## Fe1 O6 Pd2, nanosheet
HISS results
maximum local spin moment: 2.223 μ_B

## ferrous sulphate (FeSO4) (Pmn21)
HSE results
remark: not the ground state
maximum local spin moment: 3.616 μ_B
lab value: FeSO4 (CrVO4 type, Cmcm): ordered moment 4.1 μB (for Fe)

## BaCaCo2O5 (P4/mmm)
HSE results
maximum local spin moment: 2.875 μ_B

## TiAl2Cl8 (C2/c)
rVV10 results
maximum local spin moment: 1.587 μ_B